Calculated properties

DFT-r2SCAN gives Ag2K2GeSe4 [Fddd] a mean atomic volume of 28.1 Å^3/atom.
DFT-PBEsol gives MnFeNi2 [R3m] (remark: doubtful) a ΔH_f of 0.01 eV atom⁻¹.
DFT-r2SCAN predicts that CrMo2Nb3C6 [C2/m] has a calculated band-gap energy of 0.00 eV.
AM05 gives CoTiGe [P31m] a N(E) within ~0.4 eV of E_F of 0.797 states/eV per atom and a maximum spin magnetic moment on a single atom of 0.000 μ_B.
DFT (LDA) predicts that arsenic incorporated on the sulfur sublattice (site 5 of 8) in ordered Mg0.375Zn0.625S [P3m1] (1 in every 24 substituted) has a calculated maximum gap around the Fermi energy of 1.653 eV and a calculated HOMO-LUMO energy gap ΔE_HL of 0.000 eV.
DFT-PBEsol predicts that the (001) surface plane of ordered CdS0.5Se0.5 [Pmmn] (slab thickness = 7.8 Å) has a N(E) within ~0.2 eV of E_F of 0.086 states/eV per atom.
r²SCAN+SOC gives Hf substituting for W (15-fold site) in W5Si3 [C2/c] (1 in 20) (remark: doubtful: it includes the strain energy of another functional's geometry) a ΔE_sub of -1.34 eV.
DFT-HSE06 predicts that S substituting for Br in Ba2CN2Br2 [C2/m] (1 in 8) has a lattice parameter a of 10.31 Å, a lattice parameter b of 4.649 Å, a c of 7.893 Å, a ⟨d⟩ from the doped site to its 14 NNs of 3.720 Å and a relative variation of the volume per atom of -0.434 %.